DFT results

rock-salt BaO with 1 Mg for Ba in 16 formula units, stress-free, space group R3m, pseudocubic axes a ≤ b ≤ c by DFT (PBEsol) (remark: not checked against measurements; includes local shifts around the defects) => average polar displacement of Ba along a 0.064 Å, b component of the average Ba polar displacement 0.064 Å, mean Ba polar displacement along the c axis 0.064 Å